Computed values

Mg₄La₃Sc in P4/mmm
functional: LDA
density of states within about 0.4 eV of the Fermi level: 1.104 states/eV per atom

1T-phase WSe₂
functional: rVV10
density of states within about 0.4 eV of the Fermi level: 0.511 states/eV per atom

Sc₃Zn₄SnSi in P6̄
functional: WC
density of states within about 0.4 eV of the Fermi level: 0.393 states/eV per atom

bcc Fe in Im3̄m
functional: OFR2
density of states within about 0.4 eV of the Fermi level: 1.054 states/eV per atom
spin polarisation near the Fermi level: 10.98 %
largest spin moment on one atom: 2.307 μB
measured: ordered moment 2.2 μB (for Fe, polarized neutron diffraction)

Ni₃CuO in Pm3̄m, Ag atom occupying a Cu lattice site, 1/8 substitution
functional: LDA+U
density of states within about 0.4 eV of the Fermi level: 0.549 states/eV per atom

ScPtZn in P31m, neutral C interstitial, 27-atom cell
functional: r2SCAN
density of states within about 0.4 eV of the Fermi level: 0.560 states/eV per atom

Y₃Pt₁₂Sn in P4/mmm, neutral Sn self-interstitial, 32-atom host supercell
functional: SOGGA11
density of states within about 0.4 eV of the Fermi level: 0.407 states/eV per atom

LaIrSbO in P4/nmm, neutral Sb-on-Ir antisite, 32-atom cell
functional: r2SCAN+SOC
density of states within about 0.4 eV of the Fermi level: 0.274 states/eV per atom

Cu2SnTe3 in Cm, Au substituting for Cu, 1 in 10
functional: HSE06
density of states within about 0.4 eV of the Fermi level: 0.062 states/eV per atom

MgCuHfO₄ in Imma
functional: r2SCAN
density of states within about 0.4 eV of the Fermi level: 0.125 states/eV per atom
spin polarisation near the Fermi level: -92.11 %
largest spin moment on one atom: 0.705 μB

MgLa₅Sc₂ in I4mm
functional: rev-vdW-DF2
density of states within about 0.4 eV of the Fermi level: 1.224 states/eV per atom

Nb5Se4 in I4/m
functional: HSE12
density of states within about 0.4 eV of the Fermi level: 0.351 states/eV per atom

L12 NbRu₃ in Pm3̄m
functional: rVV10
density of states within about 0.4 eV of the Fermi level: 1.124 states/eV per atom

alpha-Ta₂C, In atom occupying a Ta lattice site, 1/18 substitution
functional: PBEsol
density of states within about 0.4 eV of the Fermi level: 0.319 states/eV per atom

HfTaV₂Ge₂ in Cmcm
functional: r2SCAN
density of states within about 0.4 eV of the Fermi level: 0.425 states/eV per atom

Y₃Rh₃In₂ in P6₃/mcm, Sn atom occupying an In lattice site, 1/8 substitution
functional: HSE06
density of states within about 0.4 eV of the Fermi level: 0.500 states/eV per atom